DFT results

When rhombohedral ZnRbSeH (space group R-3m) is calculated with r²SCAN, the electron band mass is 0.21 m0.
We ran DFT-LDA on cubic CaF2 (space group Fm-3m) ((110) in-plane biaxial strain of +3%, no out-of-plane cell relaxation) and found that its electron band mass is 0.54 m0.
We ran DFT-LDA on rhombohedral ScAgSeTe (space group R3m) (remark: doubtful: the gap is so narrow that the bands may be inverted) and found that its electron band mass is 1.23 m0.
We ran SCAN+rVV10 on monoclinic ZrS3 (space group P21/m) (uniaxially strained by -0.75% along [001]) and found that its electron band mass is 0.75 m0.
We ran r²SCAN on α-B2O3 (space group P3121) (uniaxially strained by -1.5% along [0001]) and found that its electron band mass is 1.62 m0.
We ran mBEEF on hexagonal CoKO2 (space group P63/mmc) and found that its electron band mass is 1.56 m0.
We ran PBEsol+D3(BJ) on CO2 (space group P42/mnm) and found that its electron band mass is 1.32 m0.
We ran r²SCAN on monoclinic ZnAg2Hf2F14 (space group C2/m) (P = 2.5 GPa) and found that its electron band mass is 1.67 m0.
We ran r²SCAN on monoclinic TaLa2NaO6 (space group P21/c) ([010]–[001] shear strain: +4.5%) (remark: doubtful) and found that its electron band mass is 1.86 m0.
When tetragonal ordered K0.25Rb0.75LiTe (space group I4mm) (biaxial ε∥ = -0.5%, (001) plane) is calculated with HSE, the electron band mass is 0.25 m0.
When tetragonal ordered Ba0.5Sr0.5TiSn2O6 (space group I4mm) (biaxial ε∥ = +1%, (001) plane) is calculated with GGA-PBEsol (remark: doubtful), the electron band mass is 0.74 m0.
When orthorhombic SeO2 (space group P212121) ([100]–[001] shear strain: +1.2%) is calculated with SCAN (remark: doubtful), the electron band mass is 1.43 m0.
We ran r2SCAN+D3(BJ) on monoclinic InTe (space group C2/m) and found that its electron band mass is 0.16 m0. As measured, InTe (tetragonal, I4/mcm) has an electron mass of 0.09 m_e.
When rhombohedral Zn6HgS7 (space group R3m) is calculated with r²SCAN, the electron band mass is 0.21 m0.
When tetragonal Pb4MgSSe4 (space group I4/m) is calculated with LDA (VWN), the electron band mass is 0.20 m0.
We ran optPBE-vdW on C18H10F3NO6S4 (space group P-1) (at 1 GPa) and found that its electron band mass is 6.63 m0.
When orthorhombic BTe (space group Fmm2) ([010]–[100] shear strain: +2.25%) is calculated with HSE (remark: doubtful), the electron band mass is 0.36 m0.
When S (space group P3221) (at 1 GPa) is calculated with HSE06+D3, the electron band mass is 0.77 m0.
When monoclinic ordered YGa0.5Al0.5N2 (space group C2/m) (uniaxially strained by -1% along [010]) is calculated with r²SCAN (remark: doubtful), the electron band mass is 0.38 m0.
When orthorhombic HCl (space group Pnma) (P = 3 GPa) is calculated with HSE06+D3, the electron band mass is 0.80 m0.
We ran r²SCAN on monoclinic C4H7BrINTe2 (space group Cc) (P = 6 GPa) and found that its electron band mass is 1.57 m0.
We ran rVV10 on CCl3F3Ge (space group C2/m) (remark: doubtful) and found that its electron band mass is 2.03 m0.
When monoclinic NbAlSc2O7 (space group C2/m) (ordering with C2/m symmetry, 100% of pairs unlike) is calculated with r²SCAN (remark: doubtful), the electron band mass is 1.90 m0.
When orthorhombic ordered Mg0.5Zn0.5S (space group Pmc21) (-3.6% uniaxial deformation along [010], cell otherwise fixed) is calculated with MS2, the electron band mass is 0.25 m0.
We ran GGA-PBEsol on triclinic ordered NaAl0.5Ga0.5S0.5Se1.5 (space group P1) (cell parameters taken from Cu2AlGaSSe3) and found that its electron band mass is 0.24 m0.
When trigonal ZnO (space group P3m1) (biaxial ε∥ = +2.4%, (0001) plane) is calculated with BLYP, the electron band mass is 0.14 m0. Experiment gives unstrained ZnO (hexagonal, P63mc) an electron mass of 0.27 m_e (300 K).
When monoclinic C2H6Hg (space group P21/c) is calculated with r2SCAN+D3(BJ), the electron band mass is 0.85 m0.
We ran r²SCAN on Sr2TaNO3 (space group Immm) (at 4 GPa) (remark: doubtful) and found that its electron band mass is 0.27 m0.
We ran r²SCAN on monoclinic SnK2I6 (space group P21/c) and found that its electron band mass is 0.69 m0.
When CaGaAlSe2TeS (space group P1) is calculated with GGA-PBEsol, the electron band mass is 0.48 m0.
We ran r²SCAN on cubic GaScBr6 (space group Fm-3m) (remark: doubtful) and found that its electron band mass is 0.25 m0.
We ran r²SCAN on tetragonal AlSc4AgSe8 (space group P-42m) (remark: doubtful) and found that its electron band mass is 2.94 m0.